Calculated properties

Mg<sub>3</sub>CdTeS<sub>3</sub> (space group R3m), -0.5% axial strain in the [11-20] direction by GGA-PBEsol -> strain-induced change in total energy 0.090 meV per atom, uniaxial stress σ (positive in tension) -0.227 GPa
Sc2HfCu (space group P4/mmm), +0.5% uniaxial strain along [001] by MACE-MPA-0 (machine-learned potential) -> strain-induced change in total energy 0.097 meV per atom, uniaxial stress σ (positive in tension) 0.310 GPa
RhAsSe (space group P2<sub>1</sub>3), ε<sub>biax</sub> = +1.5% in the (111) plane by PET-OMAD-S (machine-learned potential) -> strain-induced change in total energy 5.575 meV per atom, mean in-plane stress σ<sub>∥</sub> (positive = tensile) 3.298 GPa
Cu<sub>3</sub>Sn (space group P6<sub>3</sub>/mmc), ε<sub>biax</sub> = -1.5% in the (11-20) plane by PET-MAD-S 1.6 (machine-learned potential) -> strain-induced change in total energy 2.937 meV per atom, mean in-plane stress σ<sub>∥</sub> (positive = tensile) -2.256 GPa
GeSi<sub>2</sub>C<sub>3</sub> (space group Cm), ε<sub>biax</sub> = -1% in the (001) plane by PET-OMat-S (machine-learned potential) -> strain-induced change in total energy 2.861 meV per atom, mean in-plane stress σ<sub>∥</sub> (positive = tensile) -4.194 GPa
Fr2AgAsCl6 (space group Fm-3m), +2.4% biaxial strain in the (001) plane by PET-MAD-S 1.6+D3(BJ) (machine-learned potential) -> strain-induced change in total energy 6.090 meV per atom, mean in-plane stress σ<sub>∥</sub> (positive = tensile) 1.370 GPa
Cs<sub>2</sub>RbTlPd<sub>2</sub>S<sub>4</sub> (space group Cm), [001]–[010] shear strain: +3.38% by GGA-PBEsol -> strain-induced change in total energy 2.304 meV per atom, shearing stress 0.810 GPa
RbNaS (space group P4/nmm), -1% axial strain in the [001] direction by r²SCAN -> strain-induced change in total energy 0.263 meV per atom, uniaxial stress σ (positive in tension) -0.249 GPa